Calculated properties

| formula | case | method | remark | ¹⁷O QCC (C_Q) [MHz] |
|---|---|---|---|---|
| amorphous InGaZnO4 generated with a cooling rate of 3 K/ps | O atom (bonded to 1 In, 1 Ga and 1 Zn at 1.84 to 2.22 Å), quenched sample no. 3, free of defects | LAK on r2SCAN geometries | such values missed their lab check; a learned potential made the glass | -2.71 |